{"compound": "a-HfO2/ML-MoS2", "system": "Mo atom (bonded to 5 S at 2.38 to 2.39 Å and 1 Cl at 2.45 Å; bonded to the added Cl; 3.1 Å into the monolayer MoS2 from the other interface) at Cl on S's site with added H (charge +2; 0.6 Å into the monolayer MoS2 from the interface) in a stack", "method": "r2SCAN ΔSCF on HSE06+D3(BJ) geometries", "remark": "atoms' shifts narrowly missed their lab check; one small model of the interface", "core-level Mo 3d binding-energy shift (relative to the same atom without the defect) [eV]": 0.59}
{"compound": "sandwich of m-phase HfO2(010) between molybdenum (110) slabs (oxygen content raised by 5.6 atoms per nm²)", "system": "Mo atom (bonded to 1 O at 2.03 Å, 8 Mo at 2.51 to 3.23 Å and 1 Y at 3.56 Å; bonded to the added Y; in the electrode's outer plane) at Y on Hf's site (3.0 Å into the monoclinic HfO2(010) from the electrode's outer plane) in a stack", "method": "r2SCAN ΔSCF", "remark": "atoms' shifts narrowly missed their lab check; one small model of the interface; atoms move off their sites", "core-level Mo 3d binding-energy shift (relative to the same atom without the defect) [eV]": -0.13}
{"compound": "molybdenite (MoS2)", "space_group": "P6_3/mmc, no. 194", "system": "H_i–Se_S, 2H polytype, at the measured lattice, charge +1, atom: Mo with 5 S at 2.37 to 2.40 Å and 1 Se at 2.53 Å, 2.5 Å from the defect", "method": "r2SCAN ΔSCF", "remark": "such values missed their lab check, which had only other elements", "core-level Mo 3d binding-energy shift (relative to the perfect crystal) [eV]": 0.37, "initial-state part of the Mo 3d shift (relative to the perfect crystal) [eV]": 0.39, "final-state (screening) part of the Mo 3d shift (relative to the perfect crystal) [eV]": -0.02}
{"compound": "sandwich of non-crystalline Al2O3 between molybdenum (110) slabs enriched in oxygen by 6.2 atoms per nm²", "system": "Mo atom (bonded to 1 O at 2.13 Å, 1 B at 2.17 Å and 8 Mo at 2.46 to 3.01 Å; bonded to the added B; 0.3 Å into the electrode from the electrode's outer plane) at interstitial B (1.2 Å outside the electrode's outer plane) in a stack", "method": "PBEsol ΔSCF on r2SCAN geometries", "remark": "atoms' shifts narrowly missed their lab check; one small model of the interface; the stack has a lower, rebuilt form; includes a wider rearrangement of the stack; atoms move off their sites", "core-level Mo 3d binding-energy shift (relative to the same atom without the defect) [eV]": -0.59, "initial-state part of the Mo 3d shift (relative to the same atom without the defect) [eV]": -0.67, "final-state (screening) part of the Mo 3d shift (relative to the same atom without the defect) [eV]": 0.08}
{"compound": "GaAs", "system": "Mo_Ga defect, charge -1, atom: Mo with 4 As at 2.43 to 2.44 Å, part of the defect", "method": "r2SCAN ΔSCF", "remark": "such values missed their lab check, which had only other elements; one k-point can split like atoms by about 0.3 eV", "core-level Mo 3d binding-energy shift (relative to interstitial Mo at charge 0) [eV]": -0.26, "initial-state part of the Mo 3d shift (relative to interstitial Mo at charge 0) [eV]": -0.27, "final-state (screening) part of the Mo 3d shift (relative to interstitial Mo at charge 0) [eV]": 0.01}